| Formula | Space group | Case | Method | Remark | Result |
|---|---|---|---|---|---|
| Zn2Sn2Sb3P | C2, monoclinic | - | r²SCAN+rVV10 and r²SCAN | - | single-crystal elastic constant C11 94.4 GPa; single-crystal elastic constant C12 41.2 GPa; single-crystal elastic constant C13 30.2 GPa; single-crystal elastic constant C22 82.4 GPa; single-crystal elastic constant C23 42.6 GPa; single-crystal elastic constant C33 93.7 GPa |
| Y3Si6N11 | P4bm, tetragonal | holes | HSE06 with spin–orbit coupling | - | thermoelectric power at 300 K and a carrier density of 1e+18 cm⁻³ 568 μV K⁻¹; thermoelectric power at 300 K and a carrier density of 1e+19 cm⁻³ 371 μV K⁻¹; thermoelectric power at 300 K and a carrier density of 1e+20 cm⁻³ 185 μV K⁻¹; thermoelectric power at 300 K and a carrier density of 1e+21 cm⁻³ 51 μV K⁻¹ |
| Ga4SnSe7 | Pc | - | r²SCAN and r²SCAN+rVV10 | - | highest LO frequency of the IR-active modes 296 cm-1 |
| CaCoOS | P63mc, hexagonal | - | r²SCAN | - | lattice vibrational free energy at 50 K 48 meV per atom; lattice vibrational free energy at 100 K 46 meV per atom; lattice vibrational free energy at 200 K 34 meV per atom; lattice vibrational free energy at 298 K 12 meV per atom; lattice vibrational free energy at 600 K -93 meV per atom; lattice vibrational free energy at 1000 K -291 meV per atom |
| Sr3PbNiO6 | R-3c, rhombohedral | - | r²SCAN+U | without LO-TO splitting | ω_max(Γ) 536 cm-1 |
| MnPtPaO6 | C2/c, monoclinic | at 300 K | r²SCAN | - | cubic anharmonicity of the forces at classical thermal amplitudes as a percentage of the harmonic term 15; four-phonon share of heat-carrying phonon scattering in per cent 3; wave-like tunneling share of κ_L in percent 6 |
| MgZnMn4S8 | I-4m2 | - | r²SCAN | without LO-TO splitting | ω_max(Γ) 375 cm-1 |
| Ag2PdCr2S6 | C2/m, monoclinic | at 300 K | r²SCAN | - | a-axis κ_ph within one 100 nm crystallite 4.8 W/(m K); lattice contribution to the thermal conductivity along b within one grain of size 100 nm 4.5 W/(m K); lattice thermal conductivity along the c axis within a single 100 nm grain 3.1 W/(m K) |
| SrAs3 | C2/m, monoclinic | - | r²SCAN+rVV10 | - | As–As nearest-neighbor distance 2.45 angstrom; distance between the nearest strontium and arsenic atoms 3.12 angstrom |
| KZn2(HPO4)(PO4) | P-1, triclinic | - | r²SCAN | - | high-frequency dielectric constant 2.37; ionic dielectric constant 3.13; refractive index (RI) 1.54; linear birefringence 0.028; sub-gap reflectivity R 0.045; high-frequency polarizability α_∞ 14.9 Å³ per formula unit |
| NaCaSiO3(OH) | P21, monoclinic | - | r²SCAN | - | highest lattice vibrational frequency 2645 cm-1; ω_LO,max at Γ 2645 cm-1; average phonon frequency 553 cm-1; Debye temperature θ_D from the average phonon frequency 1060 K; widest phononic band gap 1092 cm-1; vibrational zero-point energy 102.8 meV per atom |
| Mg2ScCr3Se8 | R-3m | - | r²SCAN and PBEsol+U | - | centre of the most intense infrared absorption band 287 cm-1; highest infrared intensity among the vibrational modes 907 km/mol; sum of IR intensities 4238 km/mol; highest LO frequency of the IR-active modes 310 cm-1 |
| MgZr4O9 | C2/m, monoclinic | - | r²SCAN | without LO-TO splitting | ω_max(Γ) 764 cm-1 |
| ReCl3 | R-3m, rhombohedral | - | r²SCAN+rVV10 | - | gravimetric heat capacity at constant volume (298 K) 0.309 J g⁻¹ K⁻¹ |
| Ag3BiS3 | R3c, rhombohedral | - | r²SCAN | - | longitudinal e_max 0.83 C m⁻²; highest longitudinal piezoelectric charge constant d 43.1 pC/N; max. shear d coefficient 48.8 pC/N; abs(d_h) 22.7 pC/N; maximum longitudinal piezoelectric voltage coefficient g_33* 290 mV m/N; (k_t²)_max 15.4 % |
| Nb2VC2 | C2/m | - | r²SCAN | - | (1/ρ)(dρ/dT) at 300 K 0.43 % per K; ρ(77 K) 2.4 μΩ cm; 300 K resistivity of a 8 nm line along the most conductive of the three axes 38 μΩ cm; 300 K current-weighted mean free path of conduction electrons 6.0 nm; Drude relaxation time at 300 K 13 fs; carrier thermal conductivity at 300 K according to the Wiedemann–Franz law 28 W/(m K) |